Crystal; Space group; System; Theory; Remark; Emission linewidth at 300 K for hole capture by the -2 charge state [eV]
La2ZnPdO6; P21/c; interstitial O; r²SCAN with HSE06 band edges; further charges may be stable; 0.63